Na2SmBiSe4 (space group P2/m) by r2SCAN+rVV10 (remark: 4f levels left out) → calculated energy gap including spin-orbit interaction 1.53 eV, calculated SOC-corrected minimum direct gap 1.70 eV
Cd0.1Zn0.9SnAs2 (space group I-42d), randomly substituted solid solution by HSE06 → calculated energy gap including spin-orbit interaction 0.60 eV, calculated band-gap bowing 0.11 eV
NaBi2IrO6 (space group P21/c) by r²SCAN → calculated energy gap including spin-orbit interaction 0.43 eV
SmBiO3 (space group C2/m) by r²SCAN (remark: 4f levels left out) → calculated energy gap including spin-orbit interaction 2.43 eV, calculated SOC-corrected minimum direct gap 2.58 eV